DFT results

1. GaAs(110) (clean surface), surface Ga atom (bonded to 3 As, and to N of the adsorbate; 0.2 Å below the adsorbate-free surface's top heavy atom) beside intact adsorbed SiH(NMe2)3, coverage 0.74 per nm²: HSE06 ΔSCF on r2SCAN+rVV10 geometries (remark: its lab check passed, but had no case like this; its calibration, in a metal, may not carry over) core-level Ga 2p3/2 binding energy (from the vacuum level of the adsorbate-free surface, calibrated to one measured line) 1121.93 eV
2. GaN(10-10) (clean surface), surface Ga atom (bonded to 3 N, and to O of the adsorbate; 0.1 Å below the adsorbate-free surface's top heavy atom; one of 2 alike) beside reacted H2O2 (split into HO2 (on Ga) and H (on N)), coverage 1.01 per nm²: r2SCAN ΔSCF on r2SCAN+rVV10 geometries (remark: its lab check passed, but had no case like this; its calibration, in a metal, may not carry over; other products may be lower) core-level Ga 2p3/2 binding energy (from the vacuum level of the adsorbate-free surface, calibrated to one measured line) 1121.96 eV
3. β-Ga<sub>2</sub>O<sub>3</sub>(010), fluorinated to 2.9 nm⁻² terminal and 8.7 nm⁻² bridging F, surface Ga atom (bonded to 2 O and 2 F, and to Cl of the adsorbate; 1.2 Å below the adsorbate-free surface's top heavy atom) beside reacted HfCl4 (split into Cl3Hf (on F and Ga) and Cl (on Ga)), coverage 0.73 per nm²: PBEsol ΔSCF on r2SCAN+rVV10 geometries (remark: its lab check passed, but had no case like this; the surface is metastable, as it has a lower form; its calibration, in a metal, may not carry over; other products may be lower) core-level Ga 2p3/2 binding energy (from the vacuum level of the adsorbate-free surface, calibrated to one measured line) 1124.82 eV